Mo3Si in Pm-3n, Mo on Si's site paired with one Si vacancy / RPBE (remark: not checked against measurements) / E_bind (energy released on pairing) for Si vacancy and Mo on Si's site 0.00 eV
a-C:H with a hydrogen content of 36 at.% (simulation cell C96H54), one CO molecule, guest in the most stable position of one cell, its centre 2.9 Å from the nearest atom of the empty glass, nearest guest–host pair C–H at 2.68 Å / PBE0-D3(BJ) on r2SCAN+rVV10 geometries (remark: not checked against measurements; the glass is a bond-switching model; for the intact gas, which may also react with the glass) / binding energy of the dissolved species in the host (free gas as zero, negative if bound) -0.37 eV